First-principles data

crystal; space group; system; method; volume [Å³/atom]
LiHf₄InC₂; P-6m2, No. 187; -; DFT (PBEsol); 17.5
KAlBiH; P3m1, No. 156; -; SevenNet-l3i5 (machine-learned potential); 27.8
ZrPtPdZn; Imm2, No. 44; -; DFT (PBEsol); 16.1
SrGe₂Cl₆; C2/m, No. 12; -; SCAN+rVV10; 26.2
NiAs-type ScTe; -; +1% uniaxial strain along [1-100]; r2SCAN meta-GGA; 25.8
LuNbS₄; C2/c, No. 15; -; SevenNet-l3i5+D3(BJ) (machine-learned potential); 20.3
Sc₂GaCu₃O₆; C2/m, No. 12; -; r2SCAN meta-GGA; 12.2
BaZn₂Ni; R-3m, No. 166; -; HSE12s+SOC; 23.3
V₄CrFe; P4/mmm, No. 123; -; PET-OMAD-S (machine-learned potential); 12.0
Ta₂Nb; I4/mmm, No. 139; -; vdW-DF-cx; 17.7
YScAlN₃; P3m1, No. 156; -1.6% uniaxial strain along [1-100]; r2SCAN meta-GGA; 11.3
Al₃BN₂As₂; Cm, No. 8; -; PET-OMat-S (machine-learned potential); 14.3